La₂Cu₂In (Immm) was studied in PET-OMat-S (machine-learned potential), where its lowest optical phonon at the zone centre (negative if imaginary) equals 76.97 cm⁻¹.
Within HSE06 hybrid DFT, VFeF₆ (R3̄) ((0001) biaxial strain, ε∥ = +2%, ε⊥ = 0) is found to have a largest spin moment on one atom of 4.265 μB.
hafnium diselenide (R3̄m) (1 GPa) was studied in HSE06+D3(BJ), where its computed band gap equals 0.91 eV. Measurements on HfSe2 (1T) at ambient pressure find a band gap of 1.1 eV (indirect).
Within r2SCAN meta-GGA, MgLa₂SiO₆ (I4/m) (remark: without LO-TO splitting) is found to have a highest zone-center phonon of 775 cm-1.